Computed values

According to r2SCAN+rVV10, layered hexagonal Al$_{0.75}$Sc$_{0.25}$N alloyed with Ga (16.7% of the cation sublattice), flat layers imposed (in-plane cell vectors of the wurtzite phase's (0001) plane scaled by +2% biaxial strain, one special quasi-random Al$_{28}$Sc$_{12}$Ga$_8$N$_{48}$ cell) (remark: the same calculation in HSE06 missed its lab check) has a calculated band gap (counting any defect levels) of 2.20 eV.
At the r2SCAN level, an O atom (neighbours In at 2.09 Å (which has 5 O), Ga at 2.11 Å (5 O), In at 2.28 Å (5 O), In at 2.31 Å (6 O); 2.58 Å from the defect) at an O vacancy (charge +1; the missing O was bonded to 3 In and 1 Ga; nearest metals In at 1.9 Å, In at 2.0 Å, Ga at 2.4 Å, In at 2.8 Å and Zn at 3.3 Å) in non-crystalline In–Ga–Zn oxide with [In]:[Ga]:[Zn] = 2:1:1 (remark: not checked against measurements; a learned potential made the glass; it may ionize in a larger cell; this form is never the stable one in HSE06) shows an isotropic ¹⁷O hyperfine coupling of -68.4 MHz, a principal ¹⁷O hyperfine value (smallest in size) of -59.7 MHz, a principal ¹⁷O hyperfine value (middle in size) of -59.9 MHz and a principal ¹⁷O hyperfine value (largest in size) of -85.5 MHz.
According to B2GP-PLYP-D3(BJ)//ωB97X-D3(BJ), the gas-phase dissociative ionization e⁻ + SiMe2(OMe) → SiMe2 + OCH3⁺ (rearranged) + 2 e⁻ (remark: not checked against measurements) has a thermochemical threshold energy at 0 K of 11.00 eV.
At the r2SCAN level, the P$_{\mathrm{Si}}$-H$_{\mathrm{i}}$ complex in beta-silicon nitride (in the q = -2 charge state) (remark: such values missed their lab check; the frozen core may make Si's shifts 10 to 20% too large) shows an initial-state Si 2p binding-energy shift from the perfect crystal (one atom 3.2 Å from the defect's centre) of -1.02 eV and an initial-state Si 2p binding-energy shift from the perfect crystal (one atom 3.4 Å from the defect's centre) of -1.06 eV.
According to RPBE//r2SCAN+rVV10, the reaction O-H* + SiMe3(NMe2) → O-SiMe3* + HNMe2 (first ligand exchange) on hexagonal wurtzite ZnO(0001) surface hydroxylated with 5.6 bridge-bonded OH per nm² (surface cell area 1.08 nm²) (remark: r2SCAN+rVV10 missed its lab check on barriers; a higher saddle may lie on the way; the polar slab has an unscreened field) has a transition-state energy (relative to the separated reactants) of 1.43 eV and a reverse barrier (from the adsorbed products) of 1.75 eV.
At the r2SCAN with semicore states level, an O atom (bonded to 3 In and 1 Ga at 1.88 to 2.29 Å) in non-crystalline In–Ga–Zn oxide with [In]:[Ga]:[Zn] = 3:1:2 (quenched, defect-free, sample ID 5) (remark: such values missed their lab check; a learned potential made the glass) shows a quadrupole coupling C_Q of ¹⁷O of 1.79 MHz.
At the r2SCAN-D4//ωB97X-D3(BJ) level, the gas-phase dissociative electron attachment e⁻ + Zr(OEt) → Zr + OEt⁻ (remark: not checked against measurements; an atom's spin-orbit lowering may be too small) shows a thermochemical threshold energy at 0 K of 3.18 eV.
At the HSE06 level, an O vacancy near the interface of amorphous Al2O3 on amorphous InGaZnO4 (2.0 Å into the amorphous Al2O3 from interface 2, at a site bonded to 2 Al) (remark: one site in one model) shows a net spin moment (charge state 0) of 0.00 μB and a shortest distance across the vacancy, Al-Al (charge state 0) of 2.81 Å.
According to r2SCAN ΔSCF on r2SCAN+rVV10 geometries, a C atom (bonded to H and 2 C; C-C 1.39 to 1.46 Å) of intact adsorbed MgCp2 on (110) surface of molybdenum with a 2×1 superstructure of oxygen in threefold hollows at half-monolayer coverage (0.89 nm⁻² coverage) (remark: not checked against measurements; partly dissociated, with a bond stretched by over 18%) has a core-level C 1s binding-energy shift (relative to C bonded to H, 2 C and Mg in gaseous MgCp2, after adding the adsorbate-free surface's work function) of -0.93 eV, an initial-state part of the C 1s shift (relative to C bonded to H, 2 C and Mg in gaseous MgCp2, after adding the adsorbate-free surface's work function) of 1.69 eV and a final-state (screening) part of the C 1s shift (relative to C bonded to H, 2 C and Mg in gaseous MgCp2, after adding the adsorbate-free surface's work function) of -2.62 eV.
At the r2SCAN+rVV10 level, the etch step NF3(g) → F (on 1 Al) + 2 F (each on 2 Al) + N (on 2 Al and 2 Ni) (NF3 breaking its N-F bond) on bare NiAl(110) (0.92 nm² cell) (remark: not checked against measurements) shows an adsorption energy before reaction (negative if bound) of -0.15 eV and a reaction energy (from the separated reactants to the product) of -10.31 eV.
According to r2SCAN+rVV10, a single W adatom on Ru(0001) with In in a quarter of its top layer (remark: this method missed its lab check on metal adatoms; the slab's magnetism may be an artefact; the added element's arrangement is assumed) has an adsorption energy from the free atom (negative if bound) of -6.548 eV.
According to HSE06 (partly with r2SCAN force constants) + T-matrix and Boltzmann transport, the point defect Na$_{\mathrm{Ga}}$ in β-gallium oxide (1×10²⁰ cm⁻³ defects of charge -2 on octahedral gallium sites, free-carrier scattering omitted, a axis longest and b shortest) (remark: the same calculation in r2SCAN missed its lab check on dopants that give free carriers; the defect's scattering is probably a little low) has a lattice thermal conductivity at 300 K (along a) of 11.2 W/(m K), a lattice thermal conductivity at 300 K (along b) of 17.4 W/(m K) and a lattice thermal conductivity at 300 K (perpendicular to a and b) of 15.1 W/(m K).
At the r2SCAN molecular dynamics level, the recoil ejection of TiO from the surface of initially bare TiN(100), then modified (N replaced by 2 O: 1.4 per nm²) (kick along the outward normal to the group TiO as a whole, which has 4 Ti-N and 1 Ti-O bonds to the surface and whose Ti lies 1.65 Å below the highest atom, 0.71 nm² cell at 0 K, one trajectory after a recoil of 7.51 eV) shows a kinetic energy of the TiO along the normal (at 12.66 fs) of 6.36 eV, a kinetic energy of the TiO along the normal (at 23.31 fs) of 4.69 eV, a kinetic energy of the TiO along the normal (at 39 fs) of 2.75 eV, a kinetic energy of the TiO along the normal (at 58.65 fs) of 1.49 eV, a kinetic energy of the TiO along the normal (at 86.72 fs) of 0.82 eV and a kinetic energy of the TiO along the normal (at 123.21 fs) of 0.46 eV.
At the HSE06 level, Ce on B's site in h-BN [P63/mmc] (remark: less sure for a partly filled d or f shell; a charge may not be stable; the host's gap may be too narrow; not checked against measurements) shows a transition level above valence band (-1/-2) of 5.47 eV and a transition level below conduction band (-1/-2) of 0.05 eV.
According to HSE06 (relaxed in HSE06), interstitial F in amorphous In-Zn oxide (In:Zn = 1:5) (at a site where it rests at charge -1 as a fluoride ion, with F bonded to Zn at 2.06 Å, Zn at 2.07 Å, Zn at 2.08 Å, Fermi level at the conduction band minimum, against ½F2) (remark: a learned potential made the glass; not checked against measurements; one site in one model) has a formation energy (charge -1) of -3.31 eV.
According to r2SCAN, Mo segregated at the Σ5 (210)[001] symmetric tilt grain boundary in fcc Rh (areal solute density 1/0.81 nm⁻²) (remark: not checked against measurements; the host has moments that may be an artifact) has a free-surface segregation energy from a substitutional site in bulk Rh (negative if bound) (solute at its most stable site on either fracture surface) of -0.22 eV.